Calculated properties

r2SCAN-D4/SMD//B3LYP-D4 gives the aqueous reaction of water with the Ta2O5 model cluster TaO(OH)2-OTaO(OH)2 that breaks the Ta–O bond (microsolvated with 1 extra H2O, in neat H2O, hydrolysis mechanism) (remark: this method missed its lab check; rough, as its top isn't a saddle; the metal has fewer neighbors than in many solids, so may react far more easily than its film; the metal may hold too few waters; ωB97M-V's barriers on metals are below measured ones; forms with a further bridge, which can be much lower, were left out) a Gibbs energy barrier at 25 °C (largest rise from the reactants or any minimum reached first) of 54.3 kJ/mol and a log10 of the Eyring rate per bond in s⁻¹ (25 °C, in pure water) of 3.3. DLPNO-CCSD(T)/CBS//B3LYP-D4 plus ωB97M-V/SMD solvation predicts that water-induced Si–Br bond scission in the Si(SiH3)3–Br cluster model of post-halogen-etch Si in aqueous media (associative path, 1 extra explicit water, pure water) (remark: this method missed its lab check; rough, as its top isn't a saddle) has a Gibbs energy barrier at 25 °C (largest rise from the reactants or any minimum reached first) of 82.3 kJ/mol and a log10 of the Eyring rate per bond in s⁻¹ (25 °C, in pure water) of -1.6. rev-vdW-DF2 predicts that an ordered monolayer of the aminosilane C15H35NOSi (O-H* + R-SiMe2(NMe2) → O-SiMe2R* + HNMe2, R = 11-hydroxyundecyl) on 4H-SiC(0001), with one OH on each top Si atom (3.05 molecules per nm², 1 per cell) (remark: not checked against measurements; on the hexagonally stacked one of this polytype's two terraces) has a reaction energy per molecule (from the uncoated surface and the gas, negative if favourable) of -0.93 eV and a reaction energy per area (from the uncoated surface and the gas, negative if favourable) of -2.9 eV/nm². PBE0-D3(BJ)//ωB97X-D3(BJ) predicts that the gas-phase dissociative ionization e⁻ + Cr(CO)4(CNMe) → Cr(CO)3(CNMe) + CO⁺ + 2 e⁻ (CNMe: methyl isocyanide) has a thermochemical threshold energy at 0 K of 15.76 eV. rev-vdW-DF2 gives the reaction TaF5* → TaF4* + F* on Si-terminated TaSi2(10-12) precovered with 15.7 Si per nm² (1.53 nm² cell) (remark: this method missed its lab check on clean surfaces' barriers; the surface itself rearranges; the layer rearranges into a lower form than its reference; an adsorbed state may be short-lived; the layer has a lower arrangement that the search missed; the layer is metastable) an activation barrier from the adsorbed reactant of 0.10 eV. ωB97X-D3(BJ) gives gaseous Ir(CH3S)F5 (remark: spin-contaminated; a ground state's spin is unsure) a dipole moment of 7.85 D. DD-PBE0 on HSE06 geometries predicts that a vacancy–fluorine defect pair (Vac_Mg–F_O) in periclase (magnesium oxide) (charge +1, spin 1, about Cs symmetry, nucleus: O with 6 Mg at 2.08 to 2.14 Å, 5.11 Å from the atom with the most spin, mean of 2 alike) (remark: HSE06, which gave the structure, may spread the hole too far) has an isotropic ¹⁷O hyperfine coupling a of -1.29 MHz, an axial ¹⁷O hyperfine coupling b (A∥ = a + 2b) of -2.33 MHz, a quadrupole coupling eQVzz/h of ¹⁷O of -0.69 MHz and a net spin on the atom (in its Voronoi cell) of 0.025 electrons. r2SCAN+rVV10 gives gadolinium-doped wurtzite GaN (33.3% of cation sites) (film orientation (0001), -2% biaxial strain, single quasi-random Ga32Gd16N48 supercell, lowest unconstrained path located for switching 48 formula units) (remark: 4f levels left out) a volume per cation site (at the transition state) of 27.21 Å³, a c/a ratio (at the transition state) of 1.692 and a calculated band gap (at the transition state) of 2.2 eV.